Crystal; Symmetry; System; Theory; Remark; Defect formation energy [eV]
CsMgAgS2; Cmme; neutral Mg-on-Ag antisite, 30-atom cell, from the pure elements; r2SCAN+D3(BJ); doubtful: it includes the strain energy of another functional's geometry; 0.49